compound & symmetry & system & theory & calculated band gap [eV] \\
\hline
CaAl₂Ge₂(11-20) surface & No. 164 & film thickness 4.2 Å & PBE & 0.78 \\